{"compound": "rutile (titanium dioxide)", "system": "La atom occupying a Ti lattice site, 6.25% La substitution", "method": "HSE06", "calculated widest gap near the Fermi level [eV]": 3.315, "calculated gap between filled and empty levels [eV]": 0.000, "expt.": "undoped TiO2 (rutile, P42/mnm): band gap = 3.02 eV"}
{"compound": "NbWMoSe6", "space_group": "Cm", "system": "sheet, 1 layer", "method": "rVV10", "formation energy [eV/atom]": -0.51}
{"compound": "trigonal Pd₆SiSb₂", "space_group": "P31m", "system": "As atom occupying a Sb lattice site, substituted fraction x = 1/12", "method": "HSE06", "substitution energy [eV]": 0.28}
{"compound": "WPt4Cu3", "space_group": "I4/mmm", "system": "(100) surface, 3.9 Å film", "method": "LDA", "work function [eV]": 5.26}
{"compound": "hexagonal Nb₄ZnAlC₂", "space_group": "P-6m2", "system": "Ta atom occupying a Nb lattice site (site 1 of 2), substituted fraction x = 1/16", "method": "HSE12s", "density of states within about 0.4 eV of the Fermi level [states/eV per atom]": 0.366}
{"compound": "orthorhombic Hf₂Zn₃Ga", "space_group": "Pmm2", "system": "Au atom occupying a Zn lattice site (next to 2 Ga and 1 Zn), substituted fraction x = 1/18", "method": "r2SCAN-L", "density of states within about 0.4 eV of the Fermi level [states/eV per atom]": 0.457}
{"compound": "cubic perovskite BaMoO₃", "system": "Se atom occupying a Mo lattice site, 25% Se substitution", "method": "r2SCAN", "remark": "doubtful: the cell's symmetry or starting geometry may have kept it from a lower structure", "lattice constant a [Å]": 4.056, "mean distance from the doped site to its 6 nearest neighbours [Å]": 2.030, "change in volume per atom [%]": 1.265}
{"compound": "(10-10)-oriented hexagonal Ca₂Mg₃Zn surface", "space_group": "P6₃/mmc", "system": "15.9 Å thick film", "method": "OFR2", "density of states within about 0.2 eV of the Fermi level [states/eV per atom]": 0.669}